DFT results

formula; symmetry; case; method; isomer shift at Ir nuclei with respect to a metallic Ir absorber [mm/s]
La8Ir3PdTe4; R-3m; 193Ir Mössbauer spectroscopy; r²SCAN+rVV10; 3.67
La6Ru2Ir; C2/m; 193Ir Mössbauer spectroscopy; r²SCAN; 2.81